{"formula": "(0001)-oriented wurtzite Al0.67Sc0.33N between shorted (111)-oriented aluminum electrodes", "case": "8 cation planes thick, ordered alloy with zigzag chains of the rarer cation, fcc Al strained to fit the film, abrupt single-domain model, with 1/3 O added for each outermost cation at its top interface", "xc": "TASK on r2SCAN+rVV10 geometries", "remark": "not checked against measurements; an electrode reconstructed", "difference between the polarities in the two interfaces' mean electron barrier (polarized up minus down) [eV]": -0.78}